First-principles data

PbCdTeO6 (space group P312) was studied in r2SCAN meta-GGA, where its volume equals 13.5 Å³/atom. Within r2SCAN meta-GGA, KAg2BaO4 (space group P4/mmm) is found to have a volume of 16.0 Å³/atom. Fe5Pd3B (space group P-62m) (double counting: fixed, kelvin: 600) was studied in PBEsol+DMFT at 600 K with a fixed double counting, paramagnetic, where its paramagnet's gap by DMFT equals 0.0 eV, its paramagnet's largest lasting local moment along one axis by DMFT equals 2.4 μB and its largest instantaneous local moment along one axis by DMFT equals 2.67 μB. ZnIn2S4 (space group I-4) was studied in r²SCAN+rVV10, where its density equals 4.24 g/cm³, its energy above competing phases equals 30 meV/atom and its cohesive energy equals 3.56 eV/atom. Experiment gives ZnIn2S4 ((III)a layered polytype, R3m) a density of 4.38 g/cm³. Ni2MnSe3 (space group P63/mcm) was studied in r²SCAN linear response, mean field, where its mean-field Néel temperature by linear response equals 733 K. BiSb (space group R3m) (orbitals: Bi Sb) was studied in r²SCAN+D4, where its theoretical excess of a free layer's least direct gap over its band gap equals 0.06 eV, its depth of a free layer's highest filled level below the vacuum's equals 4.66 eV, its step in the vacuum level across a free layer equals 0.64 eV, its theoretical excess of a free layer's band gap over the crystal's equals 1.32 eV and its net moment of a free layer equals 0 μB per nm². BiFeO3 (space group P31c) was studied in r²SCAN+U, where its largest atomic moment equals 3.93 μB, its magnetisation equals 0.00 T and its lead of parallel spins over the best other order equals -137 meV per magnetic atom. Measurements on BiFeO3 (R3c) find an ordered moment of 3.75 μB (for Fe). Measurements on BiFeO3 (rhombohedral R3c) find a saturation magnetisation of 0.0149 T (film, 298 K, weak ferromagnetism, maximum field 30 kOe, substrate contribution subtracted, magnetic hysteresis loop). Within r2SCAN meta-GGA, Y2CuSnSb4 (space group I-42m) is found to have a volume of 25.8 Å³/atom. Ir3Pd2Si3 (space group Pbam) was studied in DFT (PBE), where its density equals 12.87 g/cm³, its energy above competing phases equals 155 meV/atom, its cohesive energy equals 5.88 eV/atom and its states at Fermi level equals 0.43 per eV per atom. Within HSE06 hybrid DFT, K2ReCl6 (space group P4/mmm) is found to have an energy of formation of -1.23 eV/atom. Measurements on K2ReCl6 (cubic, Fm-3m) find a formation enthalpy of -1312 kJ/mol (298 K). Within r²SCAN+U, Ni2O3 (space group R-3c) is found to have a volume of 9.1 Å³/atom. Ca4CoO5 (space group P3m1) was studied in r2SCAN meta-GGA, where its largest atomic moment equals 2.20 μB, its magnetisation equals 0.00 T and its lead of parallel spins over the best other order equals -89.8 meV per magnetic atom. Within r²SCAN+rVV10, KPbNbTcO6 (space group P4/nmm) is found to have a density of 7.01 g/cm³, an energy above competing phases of -8 meV/atom and a cohesive energy of 5.66 eV/atom. Within r²SCAN+rVV10, NaLaTc2O6 (space group Pmn21) is found to have a density of 6.37 g/cm³, an energy above competing phases of -36 meV/atom and a cohesive energy of 5.92 eV/atom. Within DFT (PBE), GdCo2B2 (space group I4/mmm) is found to have a volume of 12.1 Å³/atom. Within DFT (PBE), Al(SO4)(OH) (space group C2/c) is found to have a net moment of 0.00 μB/atom.